a shorted capacitor of polar (Pca21) Hf0.5Zr0.5O2 (001) between N-ended MoN(0001) electrodes, 8 cation planes thick, ordered alloy, NiAs-type MoN strained to fit the film, abrupt single-domain model, polarization counted from cubic fluorite by PBEsol in Quantum ESPRESSO on r2SCAN+rVV10 geometries (remark: the same calculation in HSE06 missed its lab check; the electrode is strained by up to 8.1%; an electrode reconstructed) → Φp (P pointing toward the interface) 1.24 eV
a shorted capacitor of polar (Pca21) ZrO2 (001) between VO2-ended SrVO3(001) electrodes, 8 cation planes thick, cubic perovskite SrVO3 strained to fit the film, abrupt single-domain model, polarization counted from cubic fluorite by spin-polarized r2SCAN+rVV10 on geometries relaxed without spin (remark: the same calculation in HSE06 missed its lab check; the electrode is strained by up to 6.3%; an electrode reconstructed; sensitive to spin) → Φp (P pointing toward the interface) 1.26 eV
a shorted capacitor of polar (Pca21) HfO2 (001) between CoAl(110) electrodes, 8 cation planes thick, CsCl-type CoAl strained to fit the film, abrupt single-domain model, polarization counted from cubic fluorite by LDA on r2SCAN+rVV10 geometries (remark: the same calculation in HSE06 missed its lab check; the electrode is strained by up to 7.3%) → Φp (P pointing toward the interface) 1.91 eV
short-circuited Rh(111)/Pca2_1-HfO2(001)/Rh(111) heterostructure, monodomain ferroelectric 8 cation layers thick, fcc Rh strained to be commensurate with it, sharp interfaces, zero of polarization at cubic fluorite by RPBE on r2SCAN+rVV10 geometries (remark: the same calculation in HSE06 missed its lab check; the electrode is strained by up to 5.8%) → Φp (P pointing toward the interface) 1.66 eV